Computed values

We ran SevenNet-l3i5 (machine-learned potential) on Zr2Mo2CN3 in Imm2 (+1% uniaxial strain along [010], other dimensions held) and found that its E_strained − E_unstrained is 1.685 meV per atom and its σ_uniaxial (tensile > 0) is 4.466 GPa. We ran PET-OMAD-S (machine-learned potential) on monoclinic Nb₃Hf₂Te₄ in Cm ([001], [010] shear strain component = +3.6%) and found that its E_strained − E_unstrained is 5.379 meV per atom and its stress in shear is 2.162 GPa. We ran MACE-MPA-0 (machine-learned potential) on orthorhombic Np₂KTe₆ in Immm (ε_biax = +2% in the (001) plane) and found that its E_strained − E_unstrained is 5.126 meV per atom and its average in-plane normal stress (+ tensile, − compressive) is 1.136 GPa. We ran DFT-PBEsol on Ge7Si in P-4m2 (-1% uniaxial strain along [100]) and found that its E_strained − E_unstrained is 0.949 meV per atom and its σ_uniaxial (tensile > 0) is -1.325 GPa.